DFT results

1. Ca₃Al₂Ge₃O₁₂ garnet, absolute temperature 300 K: r²SCAN lattice component of thermal conductivity (κ_l) 11 W m-1 K-1, lattice thermal conductivity κ_L for 100 nm grains 5.6 W m-1 K-1, lattice thermal diffusivity 3.9 mm²/s
2. Zn₂(BO₃)(OH) (space group P2₁), absolute temperature 300 K: r²SCAN lattice component of thermal conductivity (κ_l) 5.2 W m-1 K-1, isotopically pure lattice thermal conductivity 5.2 W m-1 K-1, lattice thermal conductivity κ_L for 100 nm grains 3.2 W m-1 K-1, lattice thermal diffusivity 2.3 mm²/s, anharmonic phonon linewidth as a percentage of phonon frequency (weighted by heat capacity) 2.5
3. Mn₄P₆N₁₂S (space group I4̄3m), absolute temperature 600 K: r²SCAN lattice component of thermal conductivity (κ_l) 12 W m-1 K-1, lattice thermal conductivity κ_L for 100 nm grains 5.4 W m-1 K-1, lattice thermal diffusivity 4.1 mm²/s
4. Pt(SO₄)₂ (space group C2/m), absolute temperature 600 K: r²SCAN+rVV10 lattice thermal conductivity along the a axis 1.2 W m-1 K-1, b-axis lattice thermal conductivity 0.42 W m-1 K-1, c-axis lattice thermal conductivity 7.7 W m-1 K-1
5. Ca2VO3(AsO4) (space group Cm), at 300 K: r²SCAN lattice component of thermal conductivity (κ_l) 3.9 W m-1 K-1, isotopically pure lattice thermal conductivity 3.9 W m-1 K-1, lattice thermal conductivity κ_L for 100 nm grains 3.1 W m-1 K-1, lattice thermal diffusivity 1.9 mm²/s, anharmonic phonon linewidth as a percentage of phonon frequency (weighted by heat capacity) 2.9
6. LaTa₃O₉ (space group Pnma), absolute temperature 300 K: r²SCAN lattice component of thermal conductivity (κ_l) 2.9 W m-1 K-1, isotopically pure lattice thermal conductivity 3.0 W m-1 K-1, lattice thermal conductivity κ_L for 100 nm grains 2.7 W m-1 K-1, lattice thermal diffusivity 1.1 mm²/s, anharmonic phonon linewidth as a percentage of phonon frequency (weighted by heat capacity) 3.6
7. NaBS₂O₈ (space group P2/c), absolute temperature 300 K: r²SCAN lattice component of thermal conductivity (κ_l) 1.5 W m-1 K-1, isotopically pure lattice thermal conductivity 1.5 W m-1 K-1, lattice thermal conductivity κ_L for 100 nm grains 1.4 W m-1 K-1, lattice thermal diffusivity 0.78 mm²/s, anharmonic phonon linewidth as a percentage of phonon frequency (weighted by heat capacity) 3.9
8. Tm(SO₄)(OH) (space group P2₁/c), absolute temperature 600 K: r²SCAN b-axis lattice thermal conductivity 1.0 W m-1 K-1